Computed values

Calculations on B2 NiMn in Pm-3m with r2SCAN+rVV10 yield a density of states N(E) averaged over approximately EF ± 0.4 eV of 0.487 states/eV per atom, a near-EF spin polarization of -36.70 % and a maximum local spin moment of 3.857 μB.
With HSE06, we obtain for Zn on the B site (site 2 of 2) in beta-CaB₄O₇ (1 in 16) a lattice parameter a of 10.77 Å, a unit cell dimension b of 4.430 Å, a lattice parameter c of 4.241 Å, a mean dopant–neighbour distance over the 4 closest atoms of 1.874 Å and an atomic volume change ΔΩ/Ω0 of 4.332 %.
With PBEsol, we obtain for the (110) surface plane of Mg₃HfAu₄ in P4/mmm (6.9 Å film) an E_surf of 1.15 J m-2.
With r2SCAN-L, we obtain for Ti₃SiN₂ in P6₃/mmc a density of states N(E) averaged over approximately EF ± 0.4 eV of 0.410 states/eV per atom.